Calculated properties

Formula	Space group	Method	Mean free path of electrons at 300 K in r2SCAN [nm]
MgRh2Sn	Fm-3m	phonons alone in r2SCAN, at 300 K	34.1
BaAg2	P6/mmm	phonons alone in r2SCAN, at 300 K	16.7
Sc₃N₂S	No. 194	phonons alone in r2SCAN, at 300 K	12.6
ordered PdCd₀.₅Zn₀.₅	No. 139	phonons alone in r2SCAN, at 300 K	32.5
ordered LuCd₀.₅Zn₀.₅	No. 225	phonons alone in r2SCAN, at 300 K	6.8
sodium lithium palladium hydride (Na₂Li₂PdH₄)	No. 139	phonons alone in r2SCAN, at 300 K	30.9
lanthanum rhodium arsenide (LaRhAs)	No. 109	phonons alone in r2SCAN, at 300 K	2.8
barium palladium arsenide (BaPdAs)	No. 194	phonons alone in r2SCAN, at 300 K	5.8